First-principles data

crystal; system; method; remark; result
amorphous-phase InGaZnO4; "O atom (bonded to 3 In and 1 Zn; 3.48 Å from the defect) at interstitial H (charge +1; as a hydroxyl; nearest metals Ga at 2.3 Å, Zn at 2.5 Å, Zn at 2.5 Å, In at 2.6 Å and Zn at 2.7 Å)"; LAK on r2SCAN geometries; "such values missed their lab check; a learned potential made the glass"; quadrupole coupling C_Q of ¹⁷O 1.08 MHz
(40-45)[1-210] symmetrical tilt boundary in hexagonal close-packed ruthenium; -; r2SCAN + Landauer transport; this method missed its lab check; "specific resistance 0.574 fΩ m²; mean electron reflection probability 49.0 %; Landauer conductance per area 0.8530 ×10¹⁵ S/m²"
monoclinic HfO2; point defect B(Hf), 1E20 defects/cm3 of charge -1, B shifted off its lattice site (interstitial-like, adjacent vacancy), no phonon scattering by carriers, direction-averaged; r2SCAN + T-matrix and Boltzmann transport; "this method missed its lab check on dopants that give free carriers; the host's anharmonic force constants fit less well than usual"; lattice thermal conductivity at 300 K (with only the defect's mass change) 12.2 W/(m K)
α-cristobalite SiO2(101) with 4.9 single silanols per nm²; "reaction O-SiMe2(NMe2)* + H2 → O-SiHMe2* + HNMe2 (co-reactant's ligand exchange; following O-H* + SiMe2(NMe2)2 → O-SiMe2(NMe2)* + HNMe2; the grafted Si is bonded to one O of the surface), 1.63 nm² cell"; RPBE//r2SCAN+rVV10; not checked against measurements; "adsorption energy before reaction (negative if bound) 0.03 eV; reaction energy (from the separated reactants to the separated products) 0.31 eV; reaction energy (from the separated reactants to the adsorbed products, before desorption) 0.52 eV; desorption energy of the gaseous product -0.21 eV"
pristine AlN(10-10); "Si atom (in C4H12NSi; bonded to 2 C and N, and to N of the surface) of reacted SiMe3(NMe2) (split into C4H12NSi (on Al and N) and CH3 (on Al)), 1.08 nm⁻² coverage"; r2SCAN+rVV10; other products may be lower; "bond length Si-C 1.87 Å; bond length Si-N 1.87 Å; bond length Si-N (to the surface) 1.75 Å; height above the adsorbate-free surface's top heavy atom 1.8 Å"